compound; case; theory; change in activation energy on including ZPE, with the adsorbed state as the initial state [eV]; ZPE(TS) − ZPE(separated reactants) [eV]; zero-point energy correction to the adsorption energy before reaction [eV]; zero-point vibrational contribution to the energy of reaction, from isolated reactants to isolated products [eV]
Si(100)-(2×1), with one H on each dimer atom; reaction Si-H* + Sn(NMe2)4 → Si-Sn(NMe2)3* + HNMe2 (ligand exchange on a hydrogen-ended surface), 1.18 nm² cell; r2SCAN+rVV10; -0.04; -0.02; 0.02; 0.09